Computed values

1. CsLiMgS2 [I-4m2], (100) surface, 4.2 Å film: SCAN+rVV10 electron affinity 1.4 eV
2. (1 0 0) AgCuAl2Se4 surface [I-42m], t_film = 11.2 Å: hybrid DFT (HSE06) electron affinity 4.7 eV
3. (0 1 0) scandium(III) telluride surface [P21/m], t_film = 6.1 Å: WC electron affinity 4.4 eV
4. Bi2InS4Cl [C2/m], (010) surface, 7.8 Å film: hybrid DFT (HSE06) electron affinity 3.6 eV
5. (0 0 1) silver selenate surface [Fddd], t_film = 9.4 Å: HISS electron affinity 4.6 eV
6. Hf2PtS3Se3, sheet: hybrid DFT (HSE06) electron affinity 4.5 eV
7. Hf4SnS10 [C2/m], free-standing 2D crystal, 1-layer: rev-vdW-DF2 electron affinity 5.6 eV
8. CdO [Pm-3n], (110) surface, 8.8 Å film: N12 electron affinity 4.4 eV
9. (0 1 0) Tl2HfSe3 surface [P21/m], t_film = 4.0 Å: EV93 electron affinity 2.9 eV
10. (0 1 0) BaCF surface [C2/m], t_film = 8.7 Å: r2SCAN+rVV10 electron affinity 1.0 eV
11. ScBiTe3 [R3m], sheet, 1 layer: DFT (LDA) (remark: doubtful) electron affinity 4.8 eV
12. Sr2BiI, (11-20) surface slab, film thickness ~10 Å, plane indexed on the ordered lattice, P replacing the outermost Bi atoms: DFT (r2SCAN) electron affinity 1.9 eV